Calculated properties

bare ZrO₂(1̄11) in the monoclinic phase, reaction N2H4 → NHNH2* + H* (dissociative adsorption), simulation cell of area 1.33 nm² / transition-state theory on HSE06-D3(BJ)//r2SCAN+rVV10 (remark: r2SCAN+rVV10 missed its lab check on barriers; a higher saddle may lie on the way) / common logarithm of the rate coefficient in s⁻¹ for reaction from the adsorbed state at T = 100 °C: 2.4 / common logarithm of the rate coefficient in s⁻¹ for reaction from the adsorbed state at T = 200 °C: 4.6 / common logarithm of the rate coefficient in s⁻¹ for reaction from the adsorbed state at T = 300 °C: 6.1 / common logarithm of the rate coefficient in s⁻¹ for reaction from the adsorbed state at T = 400 °C: 7.1
Ga1 In1 O4 Zn1 (P2/m), interstitial oxygen neighboring interstitial oxygen, ordered cation arrangement, net magnetization 1 μB (q = -1), 0 μB (q = -2) / DD-r2SCAN (remark: one charge is never the lowest (negative U); the pair isn't bound at some charges; such values missed their lab check) / lattice relaxation energy in charge state -1, starting from the relaxed structure of charge state -2: 1.22 eV / mean number of phonons emitted (Huang–Rhys factor) on relaxing in charge state -1 from the charge -2 geometry: 35 / effective vibrational quantum ħΩ at charge -1 along the generalized coordinate Q between charge states -1 and -2: 31 meV / lattice relaxation energy in charge state -2, starting from the relaxed structure of charge state -1: 1.42 eV / mean number of phonons emitted (Huang–Rhys factor) on relaxing in charge state -2 from the charge -1 geometry: 38 / effective vibrational quantum ħΩ at charge -2 along the generalized coordinate Q between charge states -1 and -2: 34 meV
beta-Ga₂O₃ (C2/m), gallium-site vacancy neighboring zirconium incorporated on the gallium sublattice, lowest-energy structure taken separately for each charge / HSE06 (remark: the supercell may bias an open shell's anisotropy; not checked against measurements) / formation energy relative to the unstrained crystal at -1.5% hydrostatic volume strain, defect charge 0: 79 meV / formation energy relative to the unstrained crystal at +1.5% hydrostatic volume strain, defect charge 0: -88 meV / change in defect formation energy at -2% biaxial strain in the (001) plane for charge state 0: 61 meV / change in defect formation energy at +2% biaxial strain in the (001) plane for charge state 0: -58 meV / formation energy change ΔE_form of the defect in charge state 0 (uniaxial stress ∥ [100], -1% strain): 31 meV / formation energy change ΔE_form of the defect in charge state 0 (uniaxial stress ∥ [100], +1% strain): -22 meV
m-HfO₂, vanadium incorporated on the hafnium sublattice, charge -2, spin 3/2, about C1 symmetry, nucleus: V with 6 O at 2.04 to 2.29 Å, part of the defect and with the most spin / HSE06 (remark: transition-metal guests' couplings missed their lab check; the orbital term is left out, and may be large) / isotropic ⁵¹V hyperfine coupling constant: -146 MHz / A_dip(⁵¹V) (A∥ = A_iso + 2A_dip): 5.27 MHz
reaction SiOCH3* → CH3O* + Si* on Si-terminated ZrSi2(021) (axes c < a < b) / rev-vdW-DF2 / stretched O-Si bond length in the TS geometry (bond breaking): 2.22 angstrom / ν_imag of the transition state (magnitude, slab frozen): 280 1/cm / net atomic Bader charges summed over the adsorbate in the transition state: -0.48 e / ZPE correction to Ea,fwd: -0.03 eV
diamond cubic Si (Fd3̄m), antimony at a substitutional site neighboring gold at a substitutional site, lowest-energy structure taken separately for each charge / HSE06 / ΔE^f (q = -1, EF = Ev, hydrostatic, ΔV/V0 = -1.5%): 138 meV / ΔE^f (q = -1, EF = Ev, hydrostatic, ΔV/V0 = +1.5%): -136 meV / formation energy relative to the unstrained crystal at -2% biaxial strain in the (001) plane, most stable orientation, defect charge -1, Fermi energy at the valence band edge: 40 meV / formation energy relative to the unstrained crystal at +2% biaxial strain in the (001) plane, most stable orientation, defect charge -1, Fermi energy at the valence band edge: -514 meV / strain-induced shift in formation energy for the lowest-energy defect orientation, uniaxial stress along [110], -1% strain, q = -1, EF = E_VBM: -78 meV / strain-induced shift in formation energy for the lowest-energy defect orientation, uniaxial stress along [110], +1% strain, q = -1, EF = E_VBM: -137 meV
β-Si₃N₄(101̄0) with 4.5 NH₂/nm² and 4.5 NH/nm², band of the symmetric N-H stretch of hydrogen-bonded NH2 bonded to Si (2 modes per cell) at the reacting site before the step N-H* + SiMe3(NMe2) → N-SiMe3* + HNMe2, simulation cell of 1.3 nm² / rev-vdW-DF2 / average length of the stretching bonds: 1.027 angstrom
gaseous MoO2EtCl, name: chloro(ethyl)dioxomolybdenum / binary-encounter-Bethe (BEB) theory on G0W0 levels//ωB97X-D3(BJ) (remark: not checked against measurements) / maximum total ionisation cross section by electron impact: 16.4 Å² / position of the maximum in the electron ionisation cross-section: 80 eV
N2 O1 Si2 (Cmc2₁), manganese incorporated on the silicon sublattice, net magnetization 4 μB (q = -1), 5 μB (q = -2) / HSE06 (remark: from an extrapolated curve; such barriers missed their lab check, and real ones can be far lower) / classical barrier to hole trapping by the defect in charge state -2, from configuration-coordinate curves: 1.74 eV
third transition state in the aqueous cleavage of the Si-O bond of SiF3-OHf(OH)3 (a cluster model of a silicate of Hf) by HF2⁻, 3 further explicit waters, etchant at 1 mol/L, associative path; at this point: 2 H transfers / ωB97M-V/SMD//B3LYP-D4 / Wiberg index of the scissile Si–O bond to the leaving group: 0.58 / central Si atomic charge (IAO): 1.97 e / intrinsic atomic orbital (IAO) charge of the departing oxygen: -0.94 e
bixbyite In2O3 (Ia-3), Tc on In's site, charge +1, spin 3/2, on the In site with 6 O at a mean 2.18 Å, about S6 symmetry, nucleus: Tc with 6 O at 2.04 Å, part of the defect and with the most spin / PBEsol on HSE06 geometries (remark: not checked against measurements) / eQV_zz/h for the technetium-99 nucleus: -17.5 MHz
Si4O5N2 on Si(001), Si atom (bonded to 1 O at 1.62 Å, 2 N at 1.70 to 1.77 Å and 1 S at 2.12 Å; bonded to the added S; 3.6 Å into the amorphous Si4O5N2 from the interface) at an N dangling bond (backed by two Si) with S in place of the N (charge 0; 4.0 Å into the amorphous Si4O5N2 from the interface) in a stack / HSE06 (remark: one small model of the interface) / IAO atomic charge of silicon in the electronic ground state: 1.40 e